Computed values

With DFT-LDA, we obtain for Ca3MgN (Pm-3m) a density of states within about 0.4 eV of the Fermi energy of 0.686 states/eV per atom.